Within r2SCAN+rVV10+SOC, ordered Sn0.375Ge0.375Si0.25 (space group P3m1) is found to have a ΔH_f of 0.09 eV atom⁻¹.